First-principles data

formula & system & method & remark & result \\
\hline
scission of surface-bound CHNC into surface-bound CH and CN on Ir(111) & - & r2SCAN+rVV10//rev-vdW-DF2 & the same calculation in rev-vdW-DF2 missed its lab check & activation energy from the adsorbed reactant 0.71 eV \\
reaction Ti(CH3CH(CH2)CH3)CpCl2* → TiCpCl2* + CH3CH(CH2)CH3* on Al-terminated Al3Ti(110) & - & r2SCAN+rVV10//rev-vdW-DF2 & the same calculation in rev-vdW-DF2 missed its lab check; may include the slab's own magnetism; the saddle is mainly another motion than the bond's breaking & activation energy from the adsorbed reactant 0.63 eV \\
reaction NiCp2* → Ni(cyclo[CCHCHCHCH])(Cp)* + H* on Ni/Si-terminated NiSi(111) precovered with 2.6 Si per nm² & supercell area of 1.54 nm² & rev-vdW-DF2 & this method missed its lab check on clean surfaces' barriers & activation energy from the adsorbed reactant 1.19 eV; TS energy vs. gas-phase reactant -0.44 eV; change in transition-state energy from the clean surface, with both energies relative to the gas 0.49 eV \\
reaction Mo(PhEt)* → Mo(cyclo[C(CHCH3)CHCHCHCHCH])* + H* on Mo(321) & PhEt: ethylbenzene & optB88-vdW//rev-vdW-DF2 & the same calculation in rev-vdW-DF2 missed its lab check; the barrier may be too low, as DFT didn't follow the whole path & activation energy from the adsorbed reactant 0.27 eV \\
reaction cyclo[CH(SiH2)CHCHCHCH]* → cyclo[CH(SiH)CHCHCHCH]* + H* on Si-terminated C49-TiSi2(021) (axes a < c < b) & - & optB88-vdW//rev-vdW-DF2 & the same calculation in rev-vdW-DF2 missed its lab check; the saddle has no imaginary mode on a rigid slab; the surface itself rearranges; the barrier may be too low, as DFT didn't follow the whole path & activation energy from the adsorbed reactant 0.43 eV \\
reaction Ru(CH2CHCHCH2)(PhEt)* → Ru(cyclo[C(CHCH3)CHCHCHCHCH])(CH2CHCHCH2)* + H* on Ru(0001) precovered with 7.5 H per nm² & 1.59 nm² cell, PhEt: ethylbenzene & optB88-vdW//rev-vdW-DF2 & the same calculation in rev-vdW-DF2 missed its lab check on clean surfaces' barriers & activation energy from the adsorbed reactant 0.46 eV; TS energy vs. gas-phase reactant -2.58 eV; change in transition-state energy from the clean surface, with both energies relative to the gas 0.16 eV \\
scission of surface-bound CH₃NC(CH₃)(O)NCH₃ into surface-bound CH₃NC(CH₃)O and CH₃N on Rh(111) & - & optB88-vdW//rev-vdW-DF2 & the same calculation in rev-vdW-DF2 missed its lab check & activation energy from the adsorbed reactant 0.24 eV \\
dissociation of cyclo[CH(O)CH₂CH₂CHCHCH]* into chd* and O* on the W(110) surface & chd: 1,3-cyclohexadiene & rev-vdW-DF2 & this method missed its lab check & activation energy from the adsorbed reactant 0.28 eV \\
CH₂CH* → CH₂* + CH* on Al/Co-terminated CoAl(110) & - & r2SCAN+rVV10//rev-vdW-DF2 & the same calculation in rev-vdW-DF2 missed its lab check; the slab's lower magnetic state isn't used & activation energy from the adsorbed reactant 1.30 eV \\
reaction Al(EtCp)(CH3)2* → Al(EtCp)(CH3)* + CH3* on Al-terminated RuAl(100) & - & rev-vdW-DF2 & this method missed its lab check & activation energy from the adsorbed reactant 0.95 eV; TS energy vs. gas-phase reactant -0.83 eV \\
the reaction Ta(Cp)* → Ta* + (Cp)* on Al-terminated Al3Ta(110) & - & r2SCAN+rVV10//rev-vdW-DF2 & the same calculation in rev-vdW-DF2 missed its lab check & activation energy from the adsorbed reactant 3.02 eV \\
the reaction AlH3Cl* → AlH3* + Cl* on Al-terminated θ-CuAl2(001) & - & rev-vdW-DF2 & this method missed its lab check & activation energy from the adsorbed reactant 0.38 eV \\
decomposition of adsorbed SiH₂I₂ to adsorbed SiH₂I and adsorbed I on the silicon-terminated (101̄1) face of hexagonal MoSi₂ & - & rev-vdW-DF2 & this method missed its lab check; the surface itself rearranges & activation energy from the adsorbed reactant 0.34 eV; TS energy vs. gas-phase reactant -0.29 eV \\